Crystal; Symmetry; Functional; Result
ErOsIr; Imma; DFT-r2SCAN; "ρ_calc 17.31 g/cc; energy relative to competing phases 27 meV atom⁻¹; N(E_F) 0.83 per eV per atom"
film of cubic RbF (100) on tetragonal BaHfN2 (001); -; r2SCAN+rVV10; "separation work 0.841 J/m²; shortest nearest-neighbour distance across the interface 2.67 Å; interface dipole Δ -0.702 eV"
In0.4375Ga0.5625As0.1875P0.8125–InxAl1−xP (x = 0.125) heterointerface, strained to GaAs (001); -; HSE06 + spin-orbit coupling; "conduction band offset ΔE_c (positive if lower in In0.4375Ga0.5625As0.1875P0.8125) -0.265 eV; valence band offset ΔE_v (positive if lower in In0.125Al0.875P) 0.474 eV; theoretical bandgap of In0.4375Ga0.5625As0.1875P0.8125 1.74 eV; theoretical bandgap of In0.125Al0.875P 1.95 eV"
Fm-3m KBr(100) on Pmn21 Cu3PSe4(110); -; r2SCAN+rVV10; "separation work 0.201 J/m²; shortest nearest-neighbour distance across the interface 3.33 Å; interface dipole Δ -0.165 eV"
cubic KMgF3 (110)/cubic CsF (100) stack, lattice match 2; -; r2SCAN+rVV10 with HSE06 band edges; "valence band offset ΔE_v (positive if lower in CsF) -2.28 eV; conduction band offset ΔE_c (positive if lower in CsF) 0.174 eV"
Ta4Ni3B2; P-62m, no. 189; DFT-r2SCAN; V/N 12.7 Å3/atom
film of cubic AgBr (110) on orthorhombic BaNb2O6 (021), lattice match 3; -; r2SCAN+rVV10; "separation work 0.647 J/m²; shortest nearest-neighbour distance across the interface 2.15 Å; interface dipole Δ 1.48 eV"
film of cubic CuS2 (110) on hexagonal Ta2AlC (0001); -; r2SCAN+rVV10; "separation work 4.49 J/m²; shortest nearest-neighbour distance across the interface 2.31 Å; Φ(CuS2) − Φ(Ta2AlC) 0.299 eV"